Simulation summary

Compound	Space group	System	Functional	Remark	Isotropic ⁶⁷Zn hyperfine coupling a [MHz]	Axial ⁶⁷Zn hyperfine coupling b (A∥ = a + 2b) [MHz]
wurtzite ZnO	P63mc	N on O's site next to a vacancy of O, charge +2, spin 1/2, about Cs symmetry, nucleus: Zn with 1 N at 1.94 Å and 3 O at 1.98 Å, 1.94 Å from the atom with the most spin	DD-PBE0 on HSE06 geometries	the isotropic part lacks core polarization	-22.7	-2.31
InGaZnO<sub>4</sub>	P2/m, monoclinic	vacancy-lithium pair (V<sub>O</sub>–Li<sub>Zn</sub>), Ga and Zn ordered in rows, charge 0, spin 1/2, on the O site with 3 In and 1 Zn at a mean 2.12 Å, about Cs symmetry, nucleus: Zn with 4 O at 1.97 to 2.03 Å, 4.85 Å from the atom with the most spin	DFT-HSE06	this charge is never the stable one; the isotropic part lacks core polarization	9.74	0.36